First-principles data

orthorhombic zirconium titanate (Cmmm) (under uniaxial strain of +1.5% in the [010] direction) was studied in DFT-PBEsol, where its reciprocal of the direction-averaged inverse hole effective mass equals 2.143 m_0, its E(ε) − E(0) equals 2.982 meV/atom and its uniaxial stress σ (positive in tension) equals 5.845 GPa.
TiYAl2O6 (P4/mmm) (on the lattice of LuYAl2O6) was studied in DFT-PBEsol, where its mean NN distance equals 1.975 Å and its Ti-site bond length averaged over the 12 nearest neighbours equals 2.574 Å.